Simulation summary

Q: What does DFT (LDA) give for polar o-ZrO2 co-doped on the cation sublattice with Ca (3.12%) and Nb (6.25%) (zero stress, one Zr29Nb2CaO64 special quasirandom structure (SQS)) (remark: not checked against measurements)?
A: The Hill bulk modulus, BH is 218 GPa and the modulus of rigidity (Hill average) is 107 GPa.

Task: estimate the DFT (r2SCAN) result for polar orthorhombic (Pca21) Hf0.5Zr0.5O2 with N on 6.25% of the anion sites and compensating vacancies on 3.12% of the O sites (zero stress, one Hf16Zr16O58N4 special quasirandom structure (SQS)) (remark: not checked against measurements).
Answer: Hill bulk modulus, BH 214 GPa and modulus of rigidity (Hill average) 101 GPa

Task: estimate the r²SCAN+rVV10 result for polar orthorhombic (Pca21) ZrO2 with Cd on 3.12% of the cation sites and compensating vacancies on 1.56% of the O sites (stress-free, one quasi-random Zr31CdO63 cell) (remark: not checked against measurements).
Answer: Hill bulk modulus, BH 207 GPa and modulus of rigidity (Hill average) 102 GPa

Q: What does DFT (PBEsol) give for polar orthorhombic (Pca21) Hf0.5Zr0.5O2 with Si on 6.25% of the cation sites (stress-free, one quasi-random Hf15Zr15Si2O64 cell) (remark: not checked against measurements; uncertain, as one strain is very soft)?
A: The Hill bulk modulus, BH is 179 GPa and the modulus of rigidity (Hill average) is 72 GPa.